BAs (F-43m), Fe on B's site at the As core of the 30° Shockley partial, Burgers vector 1/6⟨112⟩, line along ⟨110⟩, glide plane (111), core structure: glide set, with its core atoms paired along the line, one defect per 13.5 Å of line by r2SCAN → dNN(Fe), bulk, q = -1 2.26 Å, Löwdin charge of Fe in the bulk, charge state -1 0.81 e, Hirshfeld magnetic moment of Fe in the bulk in charge state -1 3.03 Bohr magnetons
(101) surface of α-cristobalite SiO₂ with 4.9 Q³ silanols/nm², band of the O-H stretch of weakly hydrogen-bonded OH bonded to Si (one mode per cell) at the reacting site after the step O-SiMe3* + GaMe3 → O-GaMe2* + SiMe4 (earlier: SiMe3(NMe2) binds at O-H and loses NMe2 as HNMe2), 1.6 nm² cell by r2SCAN+rVV10 (remark: not checked against measurements; the product may have lower forms) → IR intensity per cell with the field normal to the surface 12 km/mol
sublimation 1/2 Ga2(tBu)4(CH5N2)2(s) → GaC9H23N2(g) (CH5N2 has SMILES C[N-]N), molecular crystal, space group P21/c, 2 formula units per primitive cell, hypothetical packing copied from the Al analogue, an ordered model of a disordered crystal by rev-vdW-DF2 (remark: this method missed its lab check on differences between like compounds; probably too high, as the crystal has no thermal expansion or disorder) → entropy of sublimation at 298 K and 1 bar 233 J/(mol K)
reaction Ni(iPr-dad)2* → Ni(iPr-dad)* + iPr-dad* on Ni/Si-terminated NiSi(111) precovered with 3.9 CH3 per nm², 1.54 nm² cell, iPr-dad: 1,4-diisopropyl-1,4-diazabutadiene by harmonic transition-state theory on optB88-vdW//rev-vdW-DF2 (remark: the same calculation in rev-vdW-DF2 missed its lab check on clean surfaces' barriers; DFT didn't follow the whole path; may be too fast, as any rise to the separated fragments isn't counted) → log10 of the forward rate coefficient in s⁻¹ at 200 °C -6.1, log10 of the forward rate coefficient in s⁻¹ at 300 °C -2.9, log10 of the forward rate coefficient in s⁻¹ at 400 °C -0.7, decadic logarithm of the reactive sticking coefficient at 300 °C in the absence of blocking by the layer -11.6
a-In-Ga-O (In:Ga = 1:5) containing an O_i defect, at a site where it rests at charge 0 as a peroxide ion, with O bonded to Ga at 1.97 Å, Ga at 2.01 Å, and O bonded to Ga at 1.95 Å, In at 2.23 Å by HISS (remark: a learned potential made the glass; not checked against measurements, and a related check on crystals missed; a single hole may be bound too weakly; one site in one model) → effective correlation energy U_eff -1.21 eV
transition state in the aqueous cleavage of the Ge-Si bond of Ge(SiH3)2(OH)-SiH3 (a cluster model of SiGe) by HF with H3O⁺, 3 further explicit waters, etchant at 1 mol/L, its parts already together, direct path with no adduct; at this point: Ge-F forms, Ge-Si breaks and 2 H transfers by B3LYP-D4/C-PCM → Ge-Si bond distance (bond to the leaving group) 3.398 Å, absolute value of the imaginary frequency 883 cm-1, incipient Ge–F bond length 1.843 Å, ∠(incoming group···central atom–leaving group) 159 °
a-In–Ga–Zn–O with cation ratio In:Ga:Zn = 2:1:1, H atom (neighbours In at 1.75 Å (which has 4 O); nearest O at 2.59 and 2.73 Å; H at 2.29 Å) at two interstitial H from a split H2 (charge 0; as one H on metal and a hydroxyl; the metals nearest to either H are In at 1.7 Å, Zn at 2.5 Å, Ga at 2.6 Å, In at 2.6 Å and Ga at 3.0 Å) by LAK on r2SCAN geometries (remark: such values missed their lab check, which had only other elements; a learned potential made the glass; the structure isn't a minimum in HSE06) → ²H quadrupolar coupling constant (C_Q) 0.056 MHz, asymmetry parameter of the nuclear quadrupole interaction 0.10
clean β-Si₃N₄(0001) slab, Hf atom (bonded to 3 N and C, and to 3 N of the surface) of intact adsorbed HfCp(NMe2)3, coverage 0.67 per nm² by HSE06 ΔSCF on r2SCAN+rVV10 geometries (remark: not checked against measurements; the surface is metastable, as it has a lower form; partly dissociated, with a bond stretched by over 18%; at best metastable, as a reacted form is lower; less sure, as electrons probably drifted into a level that the hole pulls down; less sure for a transition metal in a compound) → ΔEB(Hf 4f7/2) vs. gas-phase CpHf[N(CH3)2]3 (Hf bonded to 3 N and 5 C) 1.87 eV
reaction Ru(dmpd)2* → Ru(dmpd)* + dmpd* on Ru(10-15) precovered with 5.9 CO per nm², 1.69 nm² cell, dmpd: 2,4-dimethylpentadienyl by RPBE//rev-vdW-DF2 (remark: a lower path may have been missed; any barrier to entering the layer is left out; DFT didn't follow the whole path; the top lies below the separated reactants or products) → transition-state energy relative to the gas-phase reactant 1.32 eV
substrate-free HfO₂ film 6 cation layers thick, cut parallel to the (1̄11) plane of the monoclinic P21/c crystal, 2×1 cell, bare, doped with 2 Y for Hf and 1 O vacancy per 87 Å² cell, dopants in the middle layers by LDA on r2SCAN+rVV10 geometries (remark: not checked against measurements) → E_sol (from bixbyite Y₂O₃, releasing m-HfO₂) 0.744 eV per Y, absolute change in vacuum-level offset upon doping 0.19 eV
a regular O atom (as a self-trapping site) near the interface of SiO2 on Si3N4, 2.5 Å into the amorphous SiO2 from interface 1, at a site bonded to 2 Si, Fermi level at the VBM of amorphous Si3N4 by r2SCAN (remark: one site in one model; not checked against measurements) → energy to form charge state 0 from the neutral as-built site 0.00 eV
Al₂O₃ (amorphous, bare surface), surface O atom (bonded to 3 Al, and to Ga of the adsorbate; 0.5 Å below the adsorbate-free surface's top heavy atom) beside reacted GaMe3 (split into C2H6Ga (on O) and CH3 (on Al)), coverage 0.90 per nm² by r2SCAN ΔSCF on r2SCAN+rVV10 geometries (remark: its lab check passed, but had no case like this; one small patch, and a learned potential made the glass; other products may be lower) → O 1s BE (vs. E_vac of the adsorbate-free surface, one-point calibration to experiment) 536.56 eV, O 1s CLS relative to the substrate component -0.31 eV, initial-state contribution to the O 1s core-level shift relative to the substrate peak -0.04 eV, screening component of the substrate-referenced oxygen 1s binding-energy shift -0.27 eV
m-hafnium oxide, N replacing O complexed with an O vacancy, on the O site with 4 Hf neighbours at a mean 2.20 Å and the O site with 4 Hf neighbours at a mean 2.20 Å, net spin 0 μB at charge -1 and 1 μB at charge -2, in a metastable form at charge -2 by DD-r2SCAN (remark: the pair isn't bound at some charges) → charge-state transition level (-/2-) referenced to the VBM 6.14 eV, charge-state transition level (-/2-) under the CBM 0.44 eV
zincblende indium phosphide (#216), P-on-In antisite complexed with a P-on-In antisite, charge +1, spin 1/2, about C1 symmetry, nucleus: P with 3 P at 2.24 to 2.27 Å, part of the defect, 5.02 Å from the atom with the most spin by HSE06 (remark: this charge is never the stable one; the isotropic part lacks core polarization) → ³¹P HFC Axx (principal value of smallest magnitude) -8.11 MHz, median-magnitude eigenvalue of A(³¹P) -11.4 MHz, largest-magnitude principal value of the ³¹P hyperfine tensor -12.2 MHz
4H-SiC(0001) with each outermost Si capped by one OH, Si atom (in SiH3; bonded to 3 H, and to O of the surface) of the adsorbed product of the step O-H* + SiH3(NiPr2) → O-SiH3* + HNiPr2, coverage 1.02 per nm² by PBEsol ΔSCF on r2SCAN+rVV10 geometries (remark: not checked against measurements; an idealized termination; the product may have lower forms) → Si 2p3/2 XPS chemical shift vs. the Si atom bonded to 3 H and N in the free SiH₃(NiPr₂) molecule -0.19 eV
bare WC(0001), ending in W, ordered monolayer of the phosphonic acid C12H27O3P (R-PO(OH)2 → RPO3H* + ½ H2, R = dodecyl), 3.42 molecules per nm², 1 per cell by rev-vdW-DF2 (remark: this kind of calculation missed its lab check; such changes were mostly too negative) → coating-induced work function change -2.52 eV
zirconia (#29), polar orthorhombic structure, axes b < c < a, in tension along [100], other stresses relaxed by r2SCAN → energy relative to the unstrained structure at 5.6% tensile strain 25.4 meV per atom, energy relative to the unstrained structure at 6.2% tensile strain 25.2 meV per atom, energy relative to the unstrained structure at 7.5% tensile strain 24.1 meV per atom
clean Si0.75Ge0.25(001)-2×1, band of the Si-P stretch of PH2 bonded to Si (mixed with the motion of the slab's own bonds; one mode per cell) at the reacting site after the step PH3(g) → PH2* + H* (at the two atoms of one dimer (bare Si and bare Si)), 2.4 nm² cell by PBEsol (remark: not checked against measurements; the product may have lower forms) → IR intensity per cell with the field normal to the surface 2.3 km/mol
tungsten disilicide (#139), unsupported 4.09-nm-thick nanosheet with (110) faces, made, 18 atomic layers, 300 K, current along [1-1-1], by projection on atomic spheres by r2SCAN → fraction of the ballistic conductance carried by layer 7 from the top (W/Si) 3.2 %, fraction of the ballistic conductance carried by layer 8 from the top (W/Si) 3.4 %, fraction of the ballistic conductance carried by layer 9 from the top (W/Si) 3.6 %, fraction of the ballistic conductance carried by layer 10 from the top (W/Si) 3.6 %, fraction of the ballistic conductance carried by layer 11 from the top (W/Si) 3.4 %, fraction of the ballistic conductance carried by layer 12 from the top (W/Si) 3.2 %
pristine Ir(111), ordered monolayer of the carboxylic acid C5H10O2 (R-COOH → RCOO* + ½ H2, R = butyl), 3.93 molecules per nm², 1 per cell by rev-vdW-DF2 (remark: this kind of calculation missed its lab check; such changes were mostly too negative) → coating-induced work function change -2.04 eV
Zn_ad on free-standing ML 2H-MoS₂ by rev-vdW-DF2 (remark: not checked against measurements) → charge-neutral formation energy, hcp Zn reference 0.94 eV
polar orthorhombic (Pca21) Hf0.25Zr0.75O2 with La on 6.25% of the cation sites and compensating vacancies on 1.56% of the O sites, stress-free, one quasi-random Zr23Hf7La2O63 cell by HSE06 (remark: not checked against measurements) → a lattice parameter 5.295 Å, b-axis length 5.079 Å, lattice constant c 5.123 Å
gaseous GeMe2(NH2)2, name: diaminodimethylgermane by binary-encounter-Bethe (BEB) theory on G0W0 levels//ωB97X-D3(BJ) (remark: this method missed its lab check) → peak total electron-impact ionisation cross-section 15.7 Å²
pristine Rh(111), ordered monolayer of the phosphonic acid C6H7O3P (R-PO(OH)2 → RPO3H* + ½ H2, R = phenyl), 4.02 molecules per nm², 2 per cell by r2SCAN+rVV10 on rev-vdW-DF2 geometries (remark: not checked against measurements) → per-molecule reaction energy ΔEr (from the uncoated surface and gaseous reactant, ΔEr < 0 favorable) -2.15 eV, bare-surface work function Φ0 5.24 eV
a-InGaZnO₄ (6.9 OH/nm²), band of the Ga-O stretch of O bonded to Ga and Si (the higher in wavenumber of 2 such; one mode per cell) at the reacting site after the step O-H* + O-Si(SiCl3)Cl2* → (O)2Si(SiCl3)Cl* + HCl (earlier: Si2Cl6 binds at O-H and loses Cl as HCl; SiCl3 = trichlorosilyl), 1.2 nm² cell by r2SCAN+rVV10 (remark: one small patch, and a learned potential made the glass; the product may have lower forms) → average length of the bonds undergoing the stretching vibration 1.817 Å, Cartesian IFC between the bonded atoms in the bond direction 15.2 eV/Å², weight of the assigned motion in the band 75 %
anatase titanium dioxide (#141), Mg replacing Ti complexed with H at an interstitial site, charge -1, C1 but nearly Cs symmetry by r2SCAN → H-O bond distance at the defect site 0.973 Å, H···A distance (A = nearest acceptor faced by the defect H, here O) 2.119 Å, total spin magnetic moment 0 Bohr magnetons
nitrogen vacancy with an added hydrogen atom near the interface of Si₃N₄ deposited on the polar faces of Al₀.₂₅Ga₀.₇₅N, 1.2 Å into the amorphous Si3N4 from interface 1, the metal face, (0001), of Al0.25Ga0.75N against Si3N4 by TASK (remark: one site in one model; a metastable level in HSE06; the same calculation in HSE06 missed its lab check) → +1/0 trap level above the Al₀.₂₅Ga₀.₇₅N valence band edge 1.61 eV
the transition state of the gas-phase protolysis Si(CH3)3(N(CH3)2) + PH3 → CH3Si(CH3)2PH2 + HN(CH3)2, singlet path by ωB97X-D3(BJ) → d(H–N) of the forming bond 1.05 Å, forming-bond H-N Mayer BO 0.78
ordered Ga₀.₁₂₅Al₀.₈₇₅N (#8), Au replacing Ga, an ordered alloy by DD-RSH-CAM → PL FWHM (300 K, hole capture, initial charge -2) 0.51 eV
surface Co(CH₂CHCH₂)(CO)₃ splitting into Co(CH₂CHCH₂)(CO)₂ and CO, all adsorbed, on Co/Si-terminated CoSi(100) precovered with 15.4 H per nm², 1.56 nm² cell by rev-vdW-DF2 (remark: this method missed its lab check on clean surfaces' barriers; an adsorbed state may be short-lived) → forward barrier Ea,fwd, referenced to the adsorbed reactant 0.43 eV
gaseous BiBr3 in the saturated vapor over solid BiBr3, layered structure, space group C2/m, 2 formula units per primitive cell by PBE0-D4//rev-vdW-DF2 (remark: the same calculation in rev-vdW-DF2 missed its lab check on differences between like compounds; melting and decomposition are ignored) → gas-phase mole fraction at the 1 Torr saturation temperature 1
Ga_Zn-doped Zn₂SnO₄ (P₄₁₂₂) at 6.25% site fraction, 1.5×10²¹ Ga/cm³, periodic array of neutral dopants, site beside 6 O, at the undoped r2SCAN lattice, site symmetry 2, no spin-orbit coupling by HSE06 on r2SCAN geometries (remark: not checked against measurements; another form is close in energy, and other methods may prefer it) → Fermi level position above the conduction band edge of the undoped host in the rigid-band approximation (RBA) at the same electron count 1.385 eV, D(EF) for rigid bands of the pure host at matched electron density 2.2e+21 per eV per cm³